Computed values

## PdNiGe$_2$ (Pmn2$_1$), uniaxial strain ε = +2% along [001]
PBE results
density of states within about 0.2 eV of the Fermi level: 0.324 states/eV per atom

## BaMnAu2 (P4/mmm, No. 123), (110)-plane biaxial strain: +1%
PBE results
density of states within about 0.2 eV of the Fermi level: 0.671 states/eV per atom
mean Fermi velocity: 4.766 10⁵ m/s
spin polarisation near the Fermi level: -42.46 %
largest spin moment on one atom: 3.969 μB

## bismuth(III) sulfide (Bi$_2$S$_3$) (R$\bar{3}$m)
PET-OMat-S+D3(BJ) (machine-learned potential) results
bulk modulus: 36 GPa
measured: Bi2S3 (Pnma): bulk modulus = 36.6 GPa

## MnTa$_2$W$_2$Cr (C2/m)
PBEsol results
net moment: 0.1 μB per atom

## Ga$_2$AlN$_3$ (Cc)
vdW-DF-cx results
mean electron mass: 0.20 electron masses

## silicon-XII, uniaxial strain ε = +0.5% along [0001]
PBE results
calculated band gap: 0.0 eV
measured: unstrained Si (α): band gap = 1.1 eV

## ScVBi$_2$O$_6$ (C2/c)
PBE+U results
net moment: 0.2 μB per atom

## Zr$_3$NbN$_4$ (Pm$\bar{3}$m)
PBEsol results
density: 7.652 g/cm³
mean distance to the nearest neighbour: 2.255 Å
lattice constant a: 4.510 Å
mean distance from the Nb site to its 6 nearest neighbours: 2.255 Å

## ZrSiC$_2$ (P3m1)
PET-OMat-S (machine-learned potential) results
elastic constant C11: 270.1 GPa
elastic constant C12: 90.31 GPa
elastic constant C13: 86.88 GPa
elastic constant C33: 329.7 GPa
elastic constant C44: -47.15 GPa

## ZrSi2O6 (C2), +1% uniaxial strain along [100]
HSE06@PBE results
calculated band gap: 6.8 eV

## CuZr (Pm-3m), -1% uniaxial strain along [110]
SevenNet-0 (machine-learned potential) results
volume: 18 Å³ per atom

## Fe$_3$Pd (P$\bar{3}$m1)
PBEsol results
density of states within about 0.4 eV of the Fermi level: 1.248 states/eV per atom
spin polarisation near the Fermi level: -56.64 %
largest spin moment on one atom: 2.857 μB